DFT results

clean NiAl(110) slab, surface Ni atom (bonded to 6 Al and 4 Ni, and to P of the adsorbate; level with the adsorbate-free surface's top heavy atom) beside intact adsorbed PH3, 1.08 nm⁻² coverage; r2SCAN+rVV10; shortest Ni–Al bond length: 2.51 Å; longest Ni–Al bond: 2.54 Å; shortest Ni–Ni bond length: 2.91 Å; largest bond length d(Ni–Ni): 2.92 Å; d(Ni–P_ads): 2.15 Å